In7Te10 (space group R32) was studied in DFT-r2SCAN, where its electronic dielectric constant equals 8.42.